Calculated properties

We ran r2SCAN on a nitrogen antisite on the gallium site in gallium mononitride (q = +2) and found that its average net Bader charge of 4 gallium atoms at a distance of 3.2 Å from the defect centre is 1.60 e, its Bader charge of one N atom 3.2 Å from the defect center is -1.60 e, its average net Bader charge of 2 nitrogen atoms at a distance of 3.3 Å from the defect centre is -1.59 e and its Bader charge of one Ga atom 3.7 Å from the defect center is 1.54 e. When S on O's site next to a vacancy of O in β-Ga2O3 [C2/m] (charge 0, on the O site with 3 Ga at 1.84 to 1.94 Å) is calculated with r2SCAN, the Bader charge of one Ga atom 1.1 Å from the defect center is 1.13 e, the Bader charge of one Ga atom 2.2 Å from the defect center is 1.40 e, the Bader charge of one Ga atom 2.5 Å from the defect center is 1.89 e, the Bader charge of one O atom 2.6 Å from the defect center is -1.30 e, the Bader charge of one O atom 3.1 Å from the defect center is -1.29 e and the Bader charge of one O atom 3.2 Å from the defect center is -1.29 e. When Si on Ga's site next to a vacancy of As in zinc-blende GaAs [F-43m] (charge 0) is calculated with r2SCAN (remark: the vacancy's electrons may be shared out unevenly), the average net Bader charge of 2 gallium atoms at a distance of 2.6 Å from the defect centre is 0.48 e, the average net Bader charge of 3 arsenic atoms at a distance of 3.1 Å from the defect centre is -0.74 e, the Bader charge of one Ga atom 3.3 Å from the defect center is 0.61 e, the average net Bader charge of 2 arsenic atoms at a distance of 3.9 Å from the defect centre is -0.64 e, the average net Bader charge of 4 arsenic atoms at a distance of 4.1 Å from the defect centre is -0.66 e and the average net Bader charge of 2 gallium atoms at a distance of 4.1 Å from the defect centre is 0.66 e. We ran r2SCAN on r2SCAN+rVV10 geometries on a Ga atom (bonded to 3 C, and to O of the surface) of intact adsorbed GaEt3 on Si(100)-2×1 surface saturated with H–Si–Si–OH dimers, all oriented the same way within a row (0.85 nm⁻² coverage) and found that its ground-state Bader charge of Ga is 1.29 e, its Bader atomic charge q(Ga) in the core-hole final state, hole charge counted is 1.55 e and its ΔN_Bader of the adsorbate (core-hole state minus ground state, overestimates charge transfer) is 0.13.